DFT-r2SCAN predicts that Mo substituting for Si in Si<sub>2</sub>CN<sub>4</sub> (Aea2) has a nearest-neighbor Mo-N distance (charge state +2) of 1.83 Å, a molybdenum displacement from the lattice site in the +2 charge state of 0.06 Å, a nearest-neighbor Mo-N distance (charge state +1) of 1.88 Å, a molybdenum displacement from the lattice site in the +1 charge state of 0.16 Å, a nearest-neighbor Mo-N distance (charge state 0) of 1.92 Å and a molybdenum displacement from the lattice site in the 0 charge state of 0.28 Å.